Calculated properties

compound & system & theory & remark & result \\
\hline
isolated neutral Mg–Pb atom pair & lowest-energy state found, classical scattering from the repulsive branch, as a function of c.m. collision energy & scalar-relativistic r2SCAN & not checked against measurements & cross section for momentum transfer at an energy of 100 eV 4.13 Å²; cross section for momentum transfer at an energy of 300 eV 2.51 Å²; cross section for momentum transfer at an energy of 1000 eV 1.28 Å²; cross section for momentum transfer at an energy of 3000 eV 0.637 Å² \\
protonolysis reaction SiHCl$_{3}$(g) + H$_{2}$O$_{2}$(g) → SiCl$_{3}$OOH(g) + H$_{2}$(g) & - & ωB97M-V//ωB97X-D3(BJ) & this method missed its lab check on activation energies & enthalpy of the singlet transition state relative to the separated reactants at 298 K 136.2 kJ/mol \\